* monoclinic HfO2 in P21/c, W on Hf's site, charge +1, spin 1/2, about C1 symmetry: PBEsol on HSE06 geometries net spin magnetization summed over all Hf sites 0.06 electrons, net spin magnetization summed over all O sites 0.25 electrons, net spin magnetization summed over all W sites 0.69 electrons
* HfZrO4 in Pc, Ti_Hf defect, polar orthorhombic phase, Hf and Zr in alternate (001) planes, charge -2, spin 1, about C1 symmetry: DD-PBE0 on HSE06 geometries net spin magnetization summed over all Hf sites 0.03 electrons, net spin magnetization summed over all O sites 0.26 electrons, net spin magnetization summed over all Ti sites 1.61 electrons, net spin magnetization summed over all Zr sites 0.10 electrons